Compound; Space group; Case; Functional; Remark; Result
S-site-doped 2H-MoS2 (P63/mmc) with an atomic ratio As/(S + As) of 1.56% (5.8×10²⁰ cm⁻³); -; neutral dopants periodically arranged in the layered bulk, cell fixed to the undoped r2SCAN+rVV10 one, spin-orbit interaction omitted; TASK on r2SCAN+rVV10 geometries; the same calculation in HSE06 missed its lab check; "optical effective mass (undoped host with as many holes in rigid bands) 0.811 m_e; unscreened plasma energy (undoped host with as many holes in rigid bands) 0.990 eV"
amorphous In-Zn-O with In:Zn = 2:1; -; "O atom (neighbours In at 2.10 Å (which has 4 O), In at 2.11 Å (5 O), In at 2.17 Å (5 O); 1.89 Å from the defect) at an O vacancy (charge +2; the missing O was bonded to 2 In and 1 Zn; nearest metals In at 2.4 Å, Zn at 2.6 Å, In at 2.8 Å, In at 3.0 Å and In at 3.1 Å)"; r2SCAN; "such values missed their lab check; a learned potential made the glass"; "quadrupole coupling C_Q of ¹⁷O 3.66 MHz; field-gradient asymmetry η 0.64"
fluorinated wurtzite ZnO(10-10) with 11.9 F per nm²; -; etch step HF(g) → F (on 3 Zn) + H (on 1 O), with the surface's O-Zn parted (HF splitting its H-F bond, starting over Zn and O), 1.34 nm² supercell; HSE06-D3(BJ)//r2SCAN+rVV10; the surface is metastable, as it has a lower form; "theoretical gap of the thin slab with its surface states (before the step) 3.03 eV; highest occupied level of the slab (before the step, relative to vacuum) -8.91 eV; lowest unoccupied level of the slab (before the step, relative to vacuum) -5.89 eV; theoretical gap of the thin slab with its surface states (with the products adsorbed) 2.96 eV"
oxygen at the (001) twist boundary (Σ5) of fcc rhodium; -; interstitial solute, N/A = 2.77 nm⁻²; r2SCAN; -; "shortest O-Rh distance 1.94 Å; Bader charge of the O solute -0.87 e; expansion normal to the boundary, relative to the clean one 0.15 Å"
NH2/H-terminated GaN(10-10) (one NH2 on each top-layer Ga, one H on each top-layer N); -; "N atom (in H3N2; bonded to 2 H and N; accepting an H bond from N, donating an H bond to N) of the adsorbed product of the step NH2* + N2H4 → NHNH2* + NH3, coverage 1.01 × 10¹⁴ cm⁻²"; r2SCAN on r2SCAN+rVV10 geometries; the product may have lower forms; "Bader charge of N (ground state) -0.86 e; Bader charge of N (with the core hole, counting its charge) -0.95 e; adsorbate's gain of Bader electrons with the core hole (which overstates the charge transfer) 0.26"
bare W(110); -; ordered monolayer of the thiol C6HF5S (R-SH → RS* + ½ H2, R = pentafluorophenyl), 2.83 molecules per nm², 1 per cell; rev-vdW-DF2; "this kind of calculation missed its lab check; such changes were mostly too negative; a packing with broken molecules is lower, so the layer may not last"; change in work function on coating -0.13 eV
planar-constrained hexagonal h-Al0.67Sc0.33N with 8.33% of the cations replaced by Ca and 8.33% by Si; -; fully relaxed Al24Sc16Si4Ca4N48 supercell, one special quasi-random structure; LDA; the same calculation in HSE06 missed its lab check; theoretical band gap (counting any defect levels) 1.28 eV
nitrided SiO2 on the polar faces of 4H-SiC; -; "C atom (bonded to 4 Si at 1.78 to 1.87 Å; 2.7 Å from the defect's centre; 1.6 Å into the 4H-SiC from the interface at the Si face (0001) of 4H-SiC) at interstitial H (charge +1; 1.1 Å into the amorphous SiO2 from the interface at the Si face (0001) of 4H-SiC) in a stack"; HSE06 ΔSCF; "atoms' shifts narrowly missed their lab check; one small model of the interface"; core-level C 1s binding-energy shift (relative to the mean line inside the 4H-SiC without the defect) 0.29 eV
a free-standing (100) film of 6 cation layers cut from polar orthorhombic (Pca21) Hf0.5Zr0.5O2; -; polar axis c, Hf and Zr in alternate planes, 1×2 cell, bare, doped with 1 N for O and 1 F for O per 51 Å² cell, dopants in the second cation layer at the face with the lower vacuum level before doping; one-shot HSE06 on r2SCAN+rVV10 orbitals and geometries; "the same calculation in r2SCAN+rVV10 missed its lab check; the doped film is only metastable; the doped film is only metastable with the dopants in the middle"; segregation energy from the film's middle (negative if favorable) -0.082 eV per N
Hf on Mo's site beside O on S's site in free-standing monolayer 2H-MoS2; -; -; r2SCAN+rVV10; not checked against measurements; binding energy (positive if they attract) (between neutral defects) 0.58 eV
a bilayer of ZrSSe (Se-Zr-S from the bottom) on PtSe2 midway between AbC AcB and AbC BaC stacking; -; sites lettered from the bottom, anions in capitals, strained to a common lattice; rev-vdW-DF2; "not checked against measurements; sensitive to the choice of valence shells"; "energy relative to AbC AcB stacking 8.74 meV per unit cell; interlayer spacing between the facing atomic planes 3.110 Å"
wurtzite AlN with Zn on 8.33% of the cation sites and Sn on 8.33% of the cation sites; -; stress-free, one quasi-random Al40Zn4Sn4N48 cell, uniform polarization reversal through the layered hexagonal structure; LDA; "the same calculation in r2SCAN+rVV10 missed its lab check; real films switch at far lower fields"; "intrinsic coercive field from the path's steepest slope (forward) 27.3 MV/cm; intrinsic coercive field from the path's steepest slope (backward) 27.4 MV/cm"
[Zr(C6H5O)(OH)3(H2O)2] dissolved in water; -; "distorted octahedral, singlet, ligand bound by 1 phenolic O; ligand, in any protonation state: phenolate"; ωB97M-V/SMD//B3LYP-D4 with no outer waters; -; "intrinsic atomic orbital charge on Zr 1.69 e; intrinsic atomic orbital charge on the phenolate ligand -0.55 e; mean intrinsic atomic orbital charge per water ligand 0.16 e; mean intrinsic atomic orbital charge per hydroxide ligand -0.49 e; intrinsic atomic orbital charge on the most positive H 0.434 e"
amorphous multicomponent oxide with In, Ga and Zn cations in a mole ratio of 5:1:3; -; "O atom (bonded to 4 In; 2.79 Å from the defect) at an O vacancy holding two H (charge 0; as two H on metals; the missing O was bonded to 2 In and 2 Zn; nearest metals In at 2.1 Å, Zn at 2.3 Å, In at 2.4 Å, Zn at 2.6 Å and Zn at 3.7 Å)"; r2SCAN; "such values missed their lab check; a learned potential made the glass; the sign means little, as η is near 1"; "quadrupole coupling C_Q of ¹⁷O -2.57 MHz; field-gradient asymmetry η 0.90"
α-Al2O3; R-3c; Os on Al's site, charge +1, spin 1, about C1 symmetry, nucleus: O with 3 Al at 1.90 to 2.07 Å and 1 Os at 1.98 Å, 1.98 Å from the atom with the most spin; DD-PBE0 on HSE06 geometries; "not fully relaxed; the sign means little, as η is near 1"; quadrupole coupling eQVzz/h of ¹⁷O 3.07 MHz
the transition state of the gas-phase protolysis Sb(N(CH3)2)3 + N2H4 → Sb(N(CH3)2)2(NH2NH) + HN(CH3)2; -; singlet path; ωB97X-D3(BJ); -; "H-N distance (forming bond) 1.20 Å; H-N Mayer bond order (forming bond) 0.57"